Computed values

initially bare Al(110), then modified (added Cl: 2.2 per nm²), recoil ejection of Cl from the surface, kick along the outward normal to the Cl atom, which has 1 Cl-Al bond to the surface and is outermost, 0.90 nm² cell at 0 K / r2SCAN molecular dynamics (remark: this method missed its lab check on differences between elements' cohesive energies; from the kinematics of one elastic head-on hit from behind, so not a sputtering threshold) / minimum He projectile energy E_min for the threshold recoil 13.7 eV / minimum Ne projectile energy E_min for the threshold recoil 5.41 eV / minimum Ar projectile energy E_min for the threshold recoil 5.02 eV / minimum Kr projectile energy E_min for the threshold recoil 5.99 eV / minimum Xe projectile energy E_min for the threshold recoil 7.47 eV / lowest primary electron energy able to impart the threshold recoil 75.3 keV